{"compound": "KNa4I4Cl", "space_group": "#87", "method": "r²SCAN+rVV10", "mass density [g/cm^3]": 3.44, "energy relative to competing phases [meV/atom]": 34, "atomization energy per atom [eV/atom]": 2.87}